First-principles data

We ran HSE06 hybrid DFT on the Sn–Mg complex (SnHf–MgHf) in monoclinic HfO$_{2}$ and found that its pairing energy for (Mg$_{Hf}$-Sn$_{Hf}$)$^{0}$ from Mg$_{Hf}^{0}$ + Sn$_{Hf}^{0}$ (positive means attraction) is 0.30 eV, its pairing energy for (Mg$_{Hf}$-Sn$_{Hf}$)$^{2-}$ from Mg$_{Hf}^{2-}$ + Sn$_{Hf}^{0}$ (positive means attraction) is 0.06 eV and its pairing energy for (Mg$_{Hf}$-Sn$_{Hf}$)$^{4-}$ from Mg$_{Hf}^{2-}$ + Sn$_{Hf}^{2-}$ (positive means attraction) is -0.44 eV.